{"compound": "amorphous InGaZnO4 of low density (5.53 g/cm³)", "system": "Zn atom (bonded to 4 O; 3.32 Å from the defect) at an O vacancy holding one H (charge -1; as H on metal; the missing O was bonded to 1 In, 1 Ga and 2 Zn; nearest metals Zn at 1.9 Å, Ga at 1.9 Å, In at 2.3 Å, Zn at 2.4 Å and Ga at 3.5 Å)", "method": "r2SCAN", "remark": "such values missed their lab check; a learned potential made the glass; it may ionize in a larger cell; metals trap two of the electrons, and in HSE06 such forms are almost never as stable as charge +1; the sign means little, as η is near 1", "quadrupole coupling C_Q of ⁶⁷Zn [MHz]": 29.2, "field-gradient asymmetry η": 0.91}